DFT results

Within PBE0, CaC4O4 (I41/amd) is found to have a computed direct gap E$_{g}$,dir of 6.307 eV.
Within HSE12+SOC, C$_{4}$H$_{12}$Br$_{6}$O$_{4}$Ta$_{2}$ (#2) (at 1 GPa) is found to have a computed direct gap E$_{g}$,dir of 3.930 eV.
Y2TaNbO8 (P2) was studied in HSE06@PBE, where its computed direct gap E$_{g}$,dir equals 5.873 eV.
HfZr$_{2}$Se$_{6}$ (#163) (+2% biaxial strain in the (0001) plane) was studied in HSE06+D3(BJ), where its computed direct gap E$_{g}$,dir equals 1.739 eV.
Within sX-LDA, MgSc$_{2}$HfN$_{4}$ (#10) is found to have a computed direct gap E$_{g}$,dir of 0.403 eV.
Within HSE06+D3(BJ), C36H32O4 (P-1) (at 1 GPa) is found to have a computed direct gap E$_{g}$,dir of 4.212 eV.
Within r²SCAN, Ba$_{4}$SbI$_{5}$ (#71) (on the lattice of Ba4AsI5) is found to have a computed direct gap E$_{g}$,dir of 1.530 eV.
Within GW (G0W0 from PBE), GaAl5P4Sb2 (Cm) is found to have a computed direct gap E$_{g}$,dir of 1.406 eV.